DFT results

(11-20) Ga<sub>2</sub>CuPt<sub>4</sub>La surface [R-3m], t<sub>film</sub> = 8.5 Å | HSE06 (remark: doubtful: it includes the strain energy of another functional's geometry) | surface energy 1.33 J/m²
orthorhombic TaLaO<sub>4</sub>, Ba replacing La, 1 of 4 replaced | HLE17 | net spin moment of the cell 1 μB | largest spin moment on one atom 0.523 μB
(11-20) Ti<sub>2</sub>Zr<sub>2</sub>C<sub>3</sub>N surface [R-3m], t<sub>film</sub> = 7.9 Å | r2SCAN | surface energy 3.09 J/m²
Ga<sub>4</sub>SiGeO<sub>2</sub> [C2] | PBEsol | density of states within about 0.4 eV of the Fermi level 0.113 states/eV per atom | energy of mixing from Ga2SiO and Ga2GeO in the I-42d structure 0.409 meV/atom
ordered WS<sub>0.25</sub>Te<sub>1.75</sub> [P3m1], neutral S antisite on the Te site (site 1 of 7), 36 atoms per supercell | r2SCAN+rVV10 | mean outward shift of the defect site's first shell of neighbours -0.114 Å | largest shift of a host atom 0.117 Å
Ti [P6/mmm], (10-11) surface, 11.4 Å film | r2SCAN+rVV10 | surface energy 2.42 J/m² [expt.: Ti (P63/mmc): mean surface energy = 1.7 J/m²]
(1 1 0) NiPt<sub>2</sub>Co surface [Pmm2], t<sub>film</sub> = 4.3 Å | HSEsol (remark: doubtful: it includes the strain energy of another functional's geometry) | surface energy 1.83 J/m²
Sn2Se3 [Pnma] | r2SCAN+rVV10 | computed band gap 0.51 eV
A15 SnV<sub>3</sub>, Ag replacing vanadium, 1 of 24 replaced | r2SCAN | density of states within about 0.4 eV of the Fermi level 1.023 states/eV per atom
Sc<sub>10</sub>Sb<sub>3</sub>Te<sub>3</sub> [P-62m], Lu replacing Sc (next to 3 Sb, 2 Sc and 3 Te), 1 of 20 replaced | r2SCAN | substitution energy 0.29 eV
AgPtRu<sub>2</sub> [Cm], neutral Ru antisite on the Pt site, 36-atom supercell, referenced to the pure elements | LDA (remark: doubtful: it includes the strain energy of another functional's geometry) | defect formation energy 0.68 eV
(10-10) CaSr<sub>4</sub>Ba<sub>7</sub> surface [P-3m1], t<sub>film</sub> = 17.5 Å | HSE06 | work function 2.32 eV
La6Co2N [C2/m], (010) surface, 5.7 Å film | HSE06 | computed band gap 0.00 eV
In<sub>4</sub>Co [Pm-3m] | rVV10 | density of states within about 0.4 eV of the Fermi level 0.533 states/eV per atom
In<sub>4</sub>TaTi<sub>5</sub> [P4/mmm] | PET-OMat-S (machine-learned potential) | bulk modulus 97 GPa
ordered W<sub>0.25</sub>Mo<sub>0.75</sub>Se<sub>2</sub> [P-6m2], Sb replacing W, 1 of 4 replaced | r2SCAN+D3(BJ)-ATM | substitution energy 4.86 eV
Co2AuCu3Sn6 [P312], Fe substituting for Co (next to 2 Cu and 6 Sn), 1 in 6 | PBEsol | substitution energy 0.58 eV
CdBeO<sub>2</sub> [I-42d] | HSE06 | volume 10.4 Å³ per atom
A15 AuTa<sub>3</sub> [Pm-3n] | optB88-vdW (remark: doubtful: the average over energy may be far from the value at the Fermi level itself, and can even change the other way) | density of states within about 0.4 eV of the Fermi level 1.120 states/eV per atom
Sc3In2Al [P4/mmm], neutral Al vacancy, 24-atom cell | LAK | density of states within about 0.4 eV of the Fermi level 0.748 states/eV per atom
Ca3Ag3As2Sb [P31m], Zn substituting for Ag, 1 in 18 | PBEsol (remark: doubtful) | substitution energy 0.80 eV
Nb<sub>3</sub>S<sub>4</sub> [P6<sub>3</sub>/m], Ru replacing Nb, 1 of 12 replaced | HSE06 | density of states within about 0.4 eV of the Fermi level 0.235 states/eV per atom
(0001) Nb<sub>5</sub>Ta<sub>2</sub> surface [R-3m], t<sub>film</sub> = 13.3 Å | HSE06 (remark: doubtful: it includes the strain energy of another functional's geometry) | surface energy 2.89 J/m²
CuPd<sub>2</sub>Co<sub>3</sub>Se<sub>8</sub> [R3m] | r2SCAN+SOC | density of states within about 0.4 eV of the Fermi level 0.415 states/eV per atom